When ScHfTe4 (space group P2/m) is calculated with r²SCAN+rVV10, the interband part of Im ε(ω) at a photon energy of 3 eV is 5.3 and the interband part of Im ε(ω) at a photon energy of 5 eV is 7.7.
When CaCu2F8 (space group I422) is calculated with r2SCAN, the average Bader volume per Ca atom is 11.3 Å³, the average Bader volume per Cu atom is 8.9 Å³ and the average Bader volume per F atom is 14.1 Å³.